Computed values

compound; method; remark; valence band step from the substrate to the film [eV]; conduction band step from the substrate to the film [eV]
Al2O3 (01-12) [R-3c] on top of SrMoO4 (101) [I4_1/a]; r2SCAN+rVV10 with HSE06 band edges; -; 0.903; 3.92
InN (11-20) [P6_3mc] on top of MnO2 (110) [P4_2/mnm]; r2SCAN+rVV10 with HSE06 band edges; -; 0.473; -0.618
Fm-3m Cs2ZrCl6(100) on R-3m MgCN2(11-20); r2SCAN+rVV10 with HSE06 band edges; -; -1.51; -1.61
Zn2SnO4 (010) [Imma] [spinel (110)] on top of HoNiSb (110) [F-43m], lattice match 3; r2SCAN+rVV10 with HSE06 band edges; 4f levels left out; -2.47; -0.0683